First-principles data

DFT-PBEsol predicts that LaLu₃Te₂SeS (Pm, No. 6) has a bulk modulus B of 78 GPa.

PET-OMAD-S (machine-learned potential) predicts that Y₆Cu₆InGe₂ (C2/m, No. 12) has a bulk modulus B of 77 GPa.

PET-OMat-S (machine-learned potential) predicts that Sr₂Ag₂Ge (C2/c, No. 15) has a bulk modulus B of 40 GPa.

MACE-MPA-0 (machine-learned potential) gives Al₃B₂P₅ (Imm2, No. 44) a bulk modulus B of 90 GPa.

MACE-MPA-0 (machine-learned potential) gives In₂Ti₂O₇ (C2/m, No. 12) a bulk modulus B of 121 GPa.

DFT-PBEsol gives CaInGe (P6₃/mmc, No. 194) a bulk modulus B of 46 GPa.

SevenNet-0 (machine-learned potential) gives Rh3Cu4 (I4/mmm) a bulk modulus B of 175 GPa.

MACE-MPA-0 (machine-learned potential) gives SrPdZnSn₂ (P4/nmm, No. 129) a bulk modulus B of 54 GPa.

PET-OMat-S (machine-learned potential) predicts that IrNiGe₂ (Pmc2₁, No. 26) has a bulk modulus B of 150 GPa.

MACE-MPA-0 (machine-learned potential) predicts that TaTi₅Fe₂ (P4̄m2, No. 115) has a bulk modulus B of 129 GPa.

DFT-PBEsol predicts that LiSiGeAs₃ (Cc, No. 9) has a bulk modulus B of 50 GPa.

DFT-PBEsol gives Nb5In (P4/mmm) a bulk modulus B of 166 GPa.

DFT-PBEsol gives Pt₄Pd₅Ge₄ (I4/m, No. 87) a bulk modulus B of 186 GPa.

MACE-MPA-0+D3(BJ) (machine-learned potential) predicts that ordered Ga₀.₆₂₅Al₀.₃₇₅Te₀.₁₂₅Se₀.₈₇₅ (P3m1, No. 156) has a bulk modulus B of 35 GPa.

DFT-PBEsol gives ordered Mg₀.₅Zn₀.₅O (Pmmn, No. 59) a bulk modulus B of 173 GPa.

MEAM (force field) gives MnFe₃Ni₂ (C2/m, No. 12) a bulk modulus B of 169 GPa.

SevenNet-l3i5 (machine-learned potential) gives AlGeO₃ (P3̄1m, No. 162) a bulk modulus B of 128 GPa.

Stillinger-Weber (force field) gives ordered Cd₀.₂Zn₀.₈Se₀.₂Te₀.₈ (Imm2, No. 44) a bulk modulus B of 54 GPa.

PET-OMat-S (machine-learned potential) predicts that Ni6Co2CuIn6 (R-3) has a bulk modulus B of 107 GPa.

hybrid DFT (HSE06) gives Co₂ZrSi₂ (I4/mmm, No. 139) a bulk modulus B of 206 GPa.

DFT-PBEsol predicts that MgLaAu₂Zn₂ (C2/m, No. 12) has a bulk modulus B of 87 GPa.

SevenNet-0 (machine-learned potential) predicts that Mg12Zn2InGa3 (P-6) has a bulk modulus B of 41 GPa.

DFT-PBEsol predicts that BeHg₂Te₃ (P3m1, No. 156) has a bulk modulus B of 45 GPa.

Stillinger-Weber (force field) gives ordered Zn₀.₁Cd₀.₁Hg₀.₈S₀.₄Se₀.₆ (C222, No. 21) a bulk modulus B of 58 GPa.